Computed values

HSE06+D3(BJ) predicts that ordered CdBr0.75Cl1.25 (Pm) has an electron effective mass of 0.32 m_0.
r²SCAN predicts that Y2RuCo3 (R-3m) (on the lattice of Sc2RuCo3) has a near-Fermi-level density of states (DOS, window half-width ≈ 0.2 eV) of 0.858 states/eV per atom, a spin polarisation near the Fermi level of -32.79 % and a maximum local spin moment of 1.450 μB.
PBEsol predicts that Ga2 Te3 (I41md) (-0.75% (001) biaxial strain) (remark: doubtful) has a static dielectric constant κ of 11.
HSE06 gives Lu1 Mo5 (P4/mmm) (ε_[100] = -1%, uniaxial) a theoretical E_gap of 0.0 eV.
PET-MAD-S 1.6 (machine-learned potential) predicts that Rh5 Ti1 (Cmmm) (under an applied pressure of 10 GPa) has a min. optical phonon freq. at Γ (imag. as negative) of 145.2 1/cm.
HISS gives Hf1 Mo4 Sc1 (F-43m) (under an applied pressure of 10 GPa) (remark: without LO-TO splitting) a highest optical phonon frequency at Γ of 349 1/cm.
optB88-vdW gives Cl2 Cs2 F4 Pt1 (I4/mmm) a mean atomic volume of 22 Å^3/atom.
PBEsol gives Ba4MgCd (P4/mmm) (remark: without LO-TO splitting) a highest optical phonon frequency at Γ of 161 1/cm.
SG4 predicts that La2Lu2S4TeSe (C2) has a theoretical E_gap of 1.9 eV.
r²SCAN predicts that Ca1 F6 Mg1 Rb2 (Fm-3m) has an E_form of -3.6 eV per atom.
PBEsol predicts that Na2YBiTe4 (P2/m) (+2% biaxial strain in the (100) plane) has a mean atomic volume of 32 Å^3/atom.
vdW-DF-cx gives Ir2 Mg3 Rh1 Sn3 (P-62m) a near-Fermi-level density of states (DOS, window half-width ≈ 0.2 eV) of 0.482 states/eV per atom.